Calculated properties

| crystal | space group | system | theory | remark | result |
|---|---|---|---|---|---|
| solid SrF2 | Fm-3m | etch reaction SrF2(s) + NH3(g) → SrF2(NH3)(g) | rev-vdW-DF2//r2SCAN+rVV10 | only r2SCAN+rVV10 has a lab check's verdict | overall reaction energy per atom removed 3.39 eV |
| gas-phase reaction CuCp(PMe3) → CuCp + PMe3 | - | - | PBE0-D3(BJ) | this method missed its lab check | reaction entropy at 298 K and 1 bar 144 J/(mol K) |
| gallium zinc oxide (amorphous, 5 Ga per 1 Zn) | - | Ga atom (neighbours O at 1.85, 1.92, 1.92, 1.94 and 2.02 Å; nearest metal Ga at 2.88 Å; 4.95 Å from the defect) at an O vacancy with one H 2.3 Å away (charge 0; as H on metal; the missing O was bonded to 3 Ga; the metals nearest to the vacant site are Ga at 1.8 Å, Ga at 2.0 Å, Ga at 2.2 Å, Ga at 3.1 Å and Zn at 3.4 Å) | HSE06 on r2SCAN geometries | not checked against measurements; a learned potential made the glass; this method's Ga and In couplings were 30 to 70% too small in two measured radicals; the isotropic part lacks core polarization; this form is never the stable one in HSE06 | isotropic ⁶⁹Ga hyperfine coupling 55.0 MHz; principal ⁶⁹Ga hyperfine value (smallest in size) 53.2 MHz; principal ⁶⁹Ga hyperfine value (middle in size) 53.4 MHz; principal ⁶⁹Ga hyperfine value (largest in size) 58.6 MHz |
| MgO | Fm-3m, #225 | defect pair of a scandium-for-magnesium substitution and a scandium-for-magnesium substitution (Sc(Mg)–Sc(Mg)), charge 0, spin 1, about D2h symmetry, nucleus: O with 5 Mg at 2.07 to 2.12 Å and 1 Sc at 2.25 Å, 2.25 Å from the atom with the most spin, mean of 4 alike | DD-PBE0 on HSE06 geometries | the sign means little, as η is near 1 | quadrupole coupling eQVzz/h of ¹⁷O 0.27 MHz |
| polar Pca2₁ phase of ZrO2 with 12.5 cat.% Al and compensating vacancies on 3.12% of O sites | - | biaxially strained (+2%) (001) film, one Zr28Al4O62 special quasi-random supercell, monodomain state, direction 1 the long axis and direction 3 the polar axis, with P measured from fluorite | r2SCAN+rVV10 | not checked against measurements; the polar phase is strongly distorted; a more distorted form of the stress-free polar phase is lower | piezoelectric constant d33,f of a clamped film (along its normal) -9.65 pm/V |
| ferroelectric orthorhombic HfO2 | - | defect pair of a titanium-for-hafnium substitution and a vacancy on the oxygen sublattice (Ti(Hf)–V(O)), charge -2, spin 1, on the O site with 4 Hf at a mean 2.18 Å, about C1 symmetry, nucleus: Ti with 6 O at 2.19 to 2.36 Å, part of the defect and with the most spin | HSE06 | transition-metal guests' couplings missed their lab check; the electron may be partly the host's own; the orbital term is left out, and may be large | axial ⁴⁷Ti hyperfine coupling b (A∥ = a + 2b) -3.09 MHz |
| α-cristobalite SiO2(101) with a single-silanol density of 4.9 nm⁻² | - | band of the C-C stretch of CH bonded to two C and Hf (the higher in wavenumber of 2 such; 2 modes per cell) at the reacting site after the step O-Hf(C5H5)(NMe2)(OH)* + H2O → O-Hf(C5H5)(OH)2* + HNMe2 (earlier: HfCp(NMe2)3 binds at O-H and loses NMe2 as HNMe2, then H2O replaces the grafted group's NMe2 with OH, releasing HNMe2), cell area 1.6 nm² | PBEsol | not checked against measurements; the product may have lower forms | infrared intensity (per cell, field normal to the surface) 0.0 km/mol |
| protolysis of V(N(CH3)2)4 by CH3OH in the gas phase, giving V(N(CH3)2)3(CH3O) and HN(CH3)2 | - | - | PBE0-D3(BJ)//ωB97X-D3(BJ) | the same calculation in ωB97M-V missed its lab check on transition metals' reaction enthalpies | reaction enthalpy at 298 K -36.7 kJ/mol |
| gallium zinc oxide (amorphous, 2 Ga per 1 Zn) | - | O atom (neighbours Ga at 1.83 Å (which has 4 O), Ga at 1.91 Å (4 O), Zn at 1.93 Å (4 O)), pristine structure from quench run 2, 1 eV line broadening, absolute energy scale set by the measured peak of ZnO | LAK with a full core hole on r2SCAN geometries | not checked against measurements; a learned potential made the glass | peak cross-section of the O K-edge absorption (1st of 3 peaks) 1.31 Mb; peak cross-section of the O K-edge absorption (2nd of 3 peaks) 0.65 Mb; peak cross-section of the O K-edge absorption (3rd of 3 peaks) 0.64 Mb |
| ScAl | Pm-3m, #221 | antimony diffusion via vacancies, on the Al sublattice, in a pair with one Al vacancy | r2SCAN | this method missed its lab check; the whole cell distorts, so it may depend on the cell's size; an upper bound | activation energy of diffusion at a fixed vacancy concentration 2.29 eV |
| reaction Rh(MeCp)(chd)* + O* → Rh(MeCp)* + cyclo[CH(O)CH2CH2CHCHCH]* on Rh(111) precovered with 7.6 O per nm² | - | 1.57 nm² cell, chd: 1,3-cyclohexadiene | harmonic transition-state theory on r2SCAN+rVV10//rev-vdW-DF2 | the same calculation in rev-vdW-DF2 missed its lab check on clean surfaces' barriers; includes a transfer of charge that depends on the cell, and is probably overstated; the layer has a lower arrangement that the search missed; the layer rearranges into a higher form than its reference, and a lower one may exist; the search may have missed a lower arrangement of the layer; the path may rise further; only an estimate, as no saddle converged; the slab's lower magnetic state isn't used; may be too fast, as any rise to the separated fragments isn't counted | log10 of the forward rate constant in s⁻¹ (200 °C, per site at unit coverages) -1.6; log10 of the forward rate constant in s⁻¹ (300 °C, per site at unit coverages) 0.9; log10 of the forward rate constant in s⁻¹ (400 °C, per site at unit coverages) 2.6 |
| amorphous 1:4:1 indium-gallium-zinc oxide | - | O atom (neighbours Ga at 1.82 Å (which has 4 O), Ga at 1.87 Å (5 O), Ga at 2.03 Å (5 O); 2.81 Å from the defect) at an O vacancy (charge 0; the missing O was bonded to 1 In and 2 Ga; nearest metals Ga at 1.8 Å, In at 1.8 Å, Ga at 2.6 Å, Ga at 3.3 Å and Ga at 3.3 Å) | r2SCAN ΔSCF | not checked against measurements; a learned potential made the glass | core-level O 1s binding-energy shift (relative to its element's mean in the defect-free film) -0.27 eV |